DFT results

An O atom (bonded to 3 In and 1 Zn; 3.69 Å from the defect) at interstitial H (charge -1; as a hydroxyl; nearest metals Ga at 2.4 Å, Zn at 2.6 Å, In at 2.8 Å, Ga at 3.1 Å and Zn at 3.3 Å) in a-InGaZnO4 was studied in LAK on r2SCAN geometries (remark: such values missed their lab check; a learned potential made the glass; metals trap two of the electrons, and in HSE06 such forms are almost never as stable as charge +1; includes a lasting rearrangement of the glass), where its quadrupole coupling C_Q of ¹⁷O equals -1.46 MHz.